Formula & System & Functional & Remark & Shortest interfacial Al–Ni bond, adsorbate Al to surface Ni [Å] & Shortest interfacial C–Ni bond, adsorbate C to surface Ni [Å] & max. Al-C bond length (adsorbate) [Å] & max. C-H bond length (adsorbate) [Å] \\
\hline
Al(CH3)2 on the Al/Ni-terminated NiAl(110) surface at an initial Ni adatom coverage of 22.4 nm⁻² & 0.94 nm² cell & rev-vdW-DF2 & an adsorbed state may be short-lived & 2.44 & 2.02 & 2.23 & 1.11 \\